First-principles data

With r2SCAN+rVV10, we obtain for ZnNd4Te3 in Pm-3m a theoretical density of 6.89 g cm⁻³, an E_hull (compound itself excluded from the hull) of 46 meV atom⁻¹ and a DOS at the Fermi level of 0.50 per eV per atom.
Calculations on the trirutile Ta2NiO6 (100) surface with r2SCAN+U yield an E_surf of 1.3 J/m².